Relaxed structures from a DFT study of the W vacancy at the ⟨100⟩ edge dislocation in W (Im-3m)

They can include metastable forms and reference structures, such as a clean host or a free molecule. Learned potentials proposed many of the starting structures, and made any amorphous part.

The defect in the dipole's cell (W587), relaxed in PBEsol with the first 380 atoms held:
587
Lattice="33.445 0 0 0.0809 31.2054 2.2307 0 0 8.9226" pbc="T T T"
W 2.45 0.112 2.232
W 15.821 0.064 2.232
W 5.795 0.27 2.232
W 12.425 0.322 2.232
W 9.115 0.389 2.233
W 24.232 1.835 2.231
W 20.968 1.888 2.232
W 27.504 1.912 2.231
W 30.802 2.045 2.232
W 17.658 2.068 2.232
W 0.664 2.185 2.232
W 3.999 2.333 2.232
W 14.274 2.309 2.232
W 7.396 2.539 2.232
W 10.779 2.627 2.232
W 22.636 4.068 2.231
W 25.859 4.076 2.231
W 19.402 4.161 2.232
W 29.096 4.163 2.231
W 16.137 4.323 2.232
W 32.348 4.284 2.231
W 2.171 4.414 2.232
W 12.809 4.541 2.233
W 5.481 4.56 2.232
W 8.957 4.834 2.232
W 21.084 6.326 2.231
W 24.266 6.288 2.231
W 27.449 6.329 2.231
W 17.896 6.437 2.232
W 30.641 6.422 2.231
W 0.392 6.541 2.232
W 14.69 6.59 2.232
W 3.595 6.667 2.232
W 11.393 6.681 2.233
W 6.807 6.814 2.232
W 22.718 8.534 2.231
W 25.854 8.534 2.232
W 19.59 8.608 2.232
W 28.993 8.598 2.231
W 16.487 8.743 2.232
W 32.126 8.707 2.232
W 1.792 8.837 2.232
W 13.454 8.913 2.232
W 4.85 8.987 2.232
W 7.802 9.185 2.233
W 10.563 9.183 2.232
W 21.205 10.814 2.231
W 24.3 10.77 2.231
W 27.401 10.803 2.231
W 18.135 10.932 2.232
W 30.495 10.9 2.231
W 0.12 11.032 2.232
W 15.109 11.109 2.232
W 3.159 11.185 2.232
W 12.132 11.34 2.232
W 6.156 11.366 2.233
W 9.147 11.52 2.232
W 31.969 13.237 2.232
W 16.683 13.304 2.232
W 1.557 13.392 2.232
W 13.679 13.516 2.232
W 4.576 13.559 2.232
W 7.603 13.698 2.233
W 10.657 13.694 2.232
W 33.437 15.603 2.232
W 3.022 15.76 2.233
W 6.063 15.893 2.233
W 9.124 15.944 2.233
W 12.184 15.875 2.233
W 1.46 17.969 2.232
W 4.512 18.101 2.233
W 13.72 18.072 2.232
W 7.584 18.179 2.233
W 10.661 18.172 2.233
W 2.935 20.306 2.233
W 6.028 20.403 2.233
W 9.13 20.437 2.233
W 12.224 20.392 2.233
W 4.436 22.608 2.233
W 7.576 22.673 2.232
W 10.712 22.672 2.233
W 2.789 24.784 2.233
W 5.981 24.877 2.233
W 9.164 24.918 2.233
W 12.345 24.88 2.233
W 1.082 26.922 2.233
W 4.334 27.044 2.233
W 14.027 27.045 2.232
W 7.571 27.131 2.233
W 10.794 27.138 2.233
W 32.765 29.021 2.232
W 15.771 29.138 2.232
W 2.628 29.161 2.232
W 5.926 29.295 2.233
W 12.462 29.318 2.232
W 9.198 29.371 2.233
W 17.608 31.142 2.232
W 30.98 31.095 2.232
W 0.782 0.036 4.463
W 4.119 0.189 4.463
W 14.101 0.205 4.463
W 7.46 0.346 4.463
W 10.766 0.388 4.463
W 22.601 1.844 4.462
W 25.863 1.861 4.462
W 19.317 1.969 4.462
W 29.15 1.976 4.462
W 32.454 2.115 4.462
W 15.971 2.182 4.463
W 2.324 2.257 4.463
W 5.684 2.424 4.463
W 12.457 2.529 4.462
W 9.075 2.605 4.463
W 21.022 4.102 4.462
W 24.245 4.059 4.462
W 27.475 4.113 4.462
W 17.77 4.238 4.462
W 30.719 4.221 4.462
W 0.532 4.348 4.462
W 14.488 4.428 4.463
W 3.808 4.481 4.462
W 7.179 4.674 4.463
W 10.594 4.912 4.462
W 22.674 6.297 4.462
W 25.855 6.3 4.462
W 19.489 6.374 4.462
W 29.042 6.37 4.462
W 16.29 6.512 4.463
W 32.237 6.48 4.462
W 1.988 6.603 4.462
W 5.187 6.731 4.463
W 13.061 6.655 4.463
W 8.479 6.904 4.462
W 24.284 8.525 4.462
W 21.151 8.563 4.462
W 27.423 8.559 4.462
W 30.56 8.65 4.462
W 18.032 8.67 4.462
W 0.24 8.77 4.463
W 14.951 8.826 4.463
W 3.329 8.908 4.463
W 11.968 9.009 4.462
W 6.335 9.067 4.464
W 9.197 9.36 4.463
W 22.75 10.782 4.462
W 25.85 10.777 4.462
W 28.95 10.845 4.462
W 19.666 10.865 4.462
W 16.614 11.014 4.463
W 32.033 10.962 4.462
W 1.644 11.107 4.463
W 13.614 11.212 4.463
W 4.661 11.273 4.463
W 7.637 11.475 4.463
W 10.658 11.481 4.463
W 0.043 13.313 4.463
W 15.179 13.408 4.463
W 3.068 13.475 4.463
W 6.085 13.639 4.463
W 12.176 13.619 4.463
W 9.13 13.722 4.463
W 1.507 15.683 4.463
W 4.54 15.831 4.463
W 13.7 15.797 4.463
W 7.59 15.933 4.464
W 10.656 15.926 4.463
W 2.984 18.04 4.463
W 12.194 18.133 4.463
W 6.046 18.15 4.464
W 9.123 18.187 4.464
W 4.48 20.361 4.463
W 7.579 20.429 4.463
W 10.68 20.424 4.464
W 2.869 22.557 4.463
W 6.007 22.647 4.463
W 12.279 22.643 4.463
W 9.146 22.681 4.463
W 4.387 24.836 4.464
W 7.574 24.906 4.463
W 10.756 24.91 4.463
W 2.711 26.986 4.463
W 5.955 27.093 4.463
W 9.185 27.148 4.463
W 12.408 27.104 4.463
W 0.975 29.091 4.463
W 4.28 29.231 4.463
W 14.113 29.237 4.463
W 7.566 29.345 4.463
W 10.829 29.363 4.463
W 32.647 31.17 4.463
W 2.45 0.112 6.693
W 15.821 0.064 6.694
W 5.795 0.27 6.694
W 12.425 0.322 6.694
W 9.115 0.389 6.694
W 24.232 1.835 6.693
W 20.968 1.888 6.693
W 27.504 1.912 6.693
W 30.802 2.045 6.693
W 17.658 2.068 6.693
W 0.664 2.185 6.693
W 3.999 2.333 6.693
W 14.274 2.309 6.694
W 7.396 2.539 6.694
W 10.779 2.627 6.694
W 22.636 4.068 6.693
W 25.859 4.076 6.693
W 19.402 4.161 6.693
W 29.096 4.163 6.693
W 16.137 4.323 6.693
W 32.348 4.284 6.693
W 2.171 4.414 6.693
W 12.809 4.541 6.694
W 5.481 4.56 6.694
W 8.957 4.834 6.694
W 21.084 6.326 6.693
W 24.266 6.288 6.693
W 27.449 6.329 6.693
W 17.896 6.437 6.693
W 30.641 6.422 6.693
W 0.392 6.541 6.693
W 14.69 6.59 6.693
W 3.595 6.667 6.693
W 11.393 6.681 6.694
W 6.807 6.814 6.693
W 22.718 8.534 6.693
W 25.854 8.534 6.693
W 19.59 8.608 6.693
W 28.993 8.598 6.693
W 16.487 8.743 6.693
W 32.126 8.707 6.693
W 1.792 8.837 6.693
W 13.454 8.913 6.693
W 4.85 8.987 6.694
W 7.802 9.185 6.694
W 10.563 9.183 6.694
W 21.205 10.814 6.693
W 24.3 10.77 6.692
W 27.401 10.803 6.693
W 18.135 10.932 6.693
W 30.495 10.9 6.693
W 0.12 11.032 6.693
W 15.109 11.109 6.693
W 3.159 11.185 6.693
W 12.132 11.34 6.693
W 6.156 11.366 6.694
W 9.147 11.52 6.694
W 31.969 13.237 6.693
W 16.683 13.304 6.693
W 1.557 13.392 6.693
W 13.679 13.516 6.694
W 4.576 13.559 6.694
W 7.603 13.698 6.694
W 10.657 13.694 6.694
W 33.437 15.603 6.694
W 3.022 15.76 6.694
W 6.063 15.893 6.694
W 9.124 15.944 6.694
W 12.184 15.875 6.694
W 1.46 17.969 6.694
W 4.512 18.101 6.694
W 13.72 18.072 6.694
W 7.584 18.179 6.694
W 10.661 18.172 6.694
W 2.935 20.306 6.694
W 6.028 20.403 6.694
W 9.13 20.437 6.694
W 12.224 20.392 6.694
W 4.436 22.608 6.694
W 7.576 22.673 6.694
W 10.712 22.672 6.694
W 2.789 24.784 6.694
W 5.981 24.877 6.694
W 9.164 24.918 6.694
W 12.345 24.88 6.694
W 1.082 26.922 6.694
W 4.334 27.044 6.694
W 14.027 27.045 6.694
W 7.571 27.131 6.694
W 10.794 27.138 6.694
W 32.765 29.021 6.693
W 15.771 29.138 6.694
W 2.628 29.161 6.694
W 5.926 29.295 6.694
W 12.462 29.318 6.694
W 9.198 29.371 6.694
W 17.608 31.142 6.693
W 30.98 31.095 6.693
W 0.782 0.036 8.924
W 4.119 0.189 8.924
W 14.101 0.205 8.925
W 7.46 0.346 8.925
W 10.766 0.388 8.925
W 22.601 1.844 8.924
W 25.863 1.861 8.924
W 19.317 1.969 8.924
W 29.15 1.976 8.924
W 32.454 2.115 8.924
W 15.971 2.182 8.924
W 2.324 2.257 8.924
W 5.684 2.424 8.925
W 12.457 2.529 8.924
W 9.075 2.605 8.925
W 21.022 4.102 8.924
W 24.245 4.059 8.924
W 27.475 4.113 8.924
W 17.77 4.238 8.924
W 30.719 4.221 8.924
W 0.532 4.348 8.924
W 14.488 4.428 8.925
W 3.808 4.481 8.924
W 7.179 4.674 8.924
W 10.594 4.912 8.924
W 22.674 6.297 8.924
W 25.855 6.3 8.924
W 19.489 6.374 8.924
W 29.042 6.37 8.923
W 16.29 6.512 8.924
W 32.237 6.48 8.924
W 1.988 6.603 8.924
W 5.187 6.731 8.925
W 13.061 6.655 8.925
W 8.479 6.904 8.924
W 24.284 8.525 8.924
W 21.151 8.563 8.924
W 27.423 8.559 8.924
W 30.56 8.65 8.924
W 18.032 8.67 8.924
W 0.24 8.77 8.924
W 14.951 8.826 8.924
W 3.329 8.908 8.924
W 11.968 9.009 8.924
W 6.335 9.067 8.925
W 9.196 9.36 8.925
W 22.75 10.782 8.924
W 25.85 10.777 8.924
W 28.95 10.845 8.924
W 19.666 10.865 8.924
W 16.614 11.014 8.925
W 32.033 10.962 8.924
W 1.644 11.107 8.925
W 13.614 11.212 8.924
W 4.661 11.273 8.925
W 7.637 11.475 8.925
W 10.658 11.481 8.925
W 0.043 13.313 8.925
W 15.179 13.408 8.924
W 3.068 13.475 8.924
W 6.085 13.639 8.925
W 12.176 13.619 8.925
W 9.13 13.722 8.925
W 1.507 15.683 8.924
W 4.54 15.831 8.924
W 13.7 15.797 8.924
W 7.59 15.933 8.924
W 10.656 15.926 8.924
W 2.984 18.04 8.924
W 12.194 18.133 8.924
W 6.046 18.15 8.924
W 9.123 18.187 8.924
W 4.48 20.361 8.924
W 7.579 20.429 8.924
W 10.68 20.424 8.924
W 2.869 22.557 8.924
W 6.007 22.647 8.924
W 12.279 22.643 8.924
W 9.146 22.681 8.924
W 4.387 24.836 8.924
W 7.574 24.906 8.924
W 10.756 24.91 8.924
W 2.711 26.986 8.924
W 5.955 27.093 8.924
W 9.185 27.148 8.924
W 12.408 27.104 8.924
W 0.975 29.091 8.924
W 4.28 29.231 8.924
W 14.113 29.237 8.924
W 7.566 29.345 8.924
W 10.829 29.363 8.924
W 32.647 31.17 8.924
W 23.007 22.09 2.124
W 22.768 13.04 2.23
W 25.845 13.03 2.23
W 19.712 13.143 2.231
W 28.917 13.108 2.231
W 21.249 15.347 2.228
W 24.306 15.266 2.23
W 27.367 15.317 2.228
W 18.226 15.518 2.231
W 30.407 15.45 2.232
W 15.213 15.707 2.232
W 22.78 17.531 2.23
W 25.825 17.511 2.232
W 19.772 17.721 2.229
W 28.846 17.656 2.229
W 31.867 17.819 2.231
W 16.761 17.915 2.231
W 24.294 19.694 2.225
W 27.263 19.841 2.225
W 21.342 19.912 2.219
W 30.258 20.027 2.231
W 18.354 20.114 2.231
W 33.302 20.178 2.232
W 15.309 20.278 2.232
W 25.584 22.011 2.169
W 28.536 22.223 2.228
W 20.059 22.308 2.229
W 31.616 22.372 2.232
W 1.295 22.5 2.232
W 16.976 22.465 2.232
W 13.851 22.597 2.231
W 26.568 24.373 2.216
W 22.04 24.512 2.212
W 29.808 24.536 2.232
W 18.759 24.614 2.235
W 33.026 24.666 2.233
W 15.542 24.766 2.232
W 24.428 26.319 2.205
W 27.91 26.621 2.226
W 20.628 26.669 2.234
W 31.243 26.788 2.23
W 17.3 26.881 2.231
W 22.646 28.579 2.233
W 26.013 28.638 2.22
W 19.159 28.898 2.229
W 29.41 28.859 2.229
W 24.314 30.81 2.232
W 21.005 30.888 2.232
W 27.626 30.925 2.228
W 24.306 13.021 4.462
W 21.236 13.08 4.462
W 27.383 13.059 4.462
W 18.194 13.218 4.462
W 30.446 13.167 4.462
W 22.774 15.287 4.462
W 25.839 15.273 4.462
W 19.734 15.424 4.462
W 28.889 15.377 4.462
W 31.922 15.526 4.463
W 16.72 15.612 4.463
W 24.303 17.486 4.462
W 21.264 17.6 4.462
W 27.344 17.564 4.462
W 30.356 17.737 4.463
W 18.268 17.818 4.462
W 33.383 17.897 4.462
W 15.247 18.001 4.462
W 22.787 19.733 4.462
W 25.794 19.723 4.462
W 28.755 19.94 4.462
W 19.857 20.022 4.462
W 31.775 20.105 4.462
W 1.391 20.246 4.463
W 16.838 20.2 4.462
W 13.772 20.343 4.463
W 24.241 21.826 4.461
W 27.06 22.136 4.461
W 21.537 22.226 4.463
W 30.075 22.3 4.463
W 18.521 22.385 4.462
W 33.176 22.439 4.463
W 15.416 22.537 4.463
W 24.922 24.3 4.463
W 28.2 24.465 4.462
W 20.377 24.551 4.462
W 31.417 24.604 4.463
W 1.184 24.727 4.463
W 17.151 24.692 4.462
W 13.945 24.831 4.462
W 22.809 26.281 4.462
W 26.223 26.521 4.463
W 29.594 26.716 4.462
W 18.947 26.779 4.462
W 32.887 26.857 4.463
W 15.664 26.966 4.463
W 24.345 28.578 4.462
W 20.967 28.684 4.463
W 27.73 28.769 4.462
W 31.092 28.944 4.462
W 17.46 29.024 4.462
W 22.663 30.818 4.462
W 25.966 30.849 4.462
W 19.327 31.002 4.462
W 29.303 31.011 4.462
W 22.768 13.039 6.694
W 25.845 13.03 6.694
W 19.712 13.143 6.694
W 28.916 13.108 6.693
W 21.249 15.347 6.696
W 24.305 15.266 6.694
W 27.367 15.316 6.696
W 18.226 15.518 6.694
W 30.407 15.45 6.693
W 15.213 15.707 6.693
W 22.78 17.532 6.694
W 25.826 17.511 6.692
W 19.772 17.721 6.695
W 28.846 17.656 6.695
W 31.867 17.819 6.693
W 16.761 17.914 6.694
W 24.293 19.694 6.699
W 27.263 19.842 6.699
W 21.342 19.911 6.705
W 30.258 20.027 6.693
W 18.354 20.114 6.693
W 33.302 20.178 6.693
W 15.309 20.279 6.693
W 28.536 22.223 6.696
W 20.059 22.308 6.696
W 31.616 22.372 6.694
W 1.296 22.5 6.694
W 16.976 22.465 6.693
W 13.851 22.597 6.694
W 26.568 24.373 6.708
W 22.041 24.512 6.712
W 29.808 24.536 6.693
W 18.759 24.615 6.69
W 33.026 24.666 6.693
W 15.542 24.766 6.694
W 24.428 26.32 6.72
W 27.911 26.621 6.698
W 20.628 26.669 6.69
W 31.244 26.788 6.695
W 17.3 26.881 6.694
W 22.646 28.578 6.692
W 26.013 28.639 6.703
W 19.159 28.898 6.695
W 29.41 28.859 6.696
W 24.314 30.81 6.692
W 21.004 30.888 6.693
W 27.626 30.925 6.696
W 25.584 22.011 6.753
W 23.008 22.09 6.8
W 24.306 13.024 8.923
W 21.236 13.082 8.923
W 27.383 13.06 8.923
W 18.195 13.221 8.924
W 30.445 13.17 8.924
W 22.775 15.296 8.923
W 25.838 15.281 8.923
W 19.739 15.432 8.923
W 28.887 15.381 8.923
W 31.922 15.527 8.924
W 16.72 15.613 8.924
W 24.301 17.504 8.923
W 21.284 17.64 8.923
W 27.328 17.59 8.923
W 30.353 17.737 8.924
W 18.272 17.817 8.924
W 33.382 17.897 8.924
W 15.248 18.001 8.924
W 22.836 19.847 8.924
W 25.753 19.794 8.923
W 28.752 19.945 8.923
W 19.857 20.027 8.924
W 31.773 20.107 8.924
W 1.391 20.246 8.924
W 16.84 20.203 8.924
W 13.773 20.343 8.924
W 26.988 22.142 8.923
W 21.613 22.256 8.924
W 30.061 22.297 8.924
W 18.537 22.386 8.924
W 33.174 22.439 8.924
W 15.419 22.536 8.924
W 24.462 23.845 8.923
W 28.208 24.461 8.924
W 20.364 24.55 8.923
W 31.419 24.6 8.924
W 1.186 24.726 8.924
W 17.149 24.691 8.924
W 13.944 24.831 8.924
W 22.755 26.302 8.925
W 26.095 26.4 8.923
W 29.588 26.711 8.924
W 18.953 26.776 8.923
W 32.884 26.855 8.924
W 15.666 26.966 8.924
W 24.34 28.58 8.923
W 20.97 28.688 8.924
W 27.694 28.736 8.923
W 31.091 28.945 8.924
W 17.46 29.024 8.924
W 22.666 30.816 8.923
W 25.963 30.848 8.924
W 19.327 31.003 8.924
W 29.296 31.003 8.923
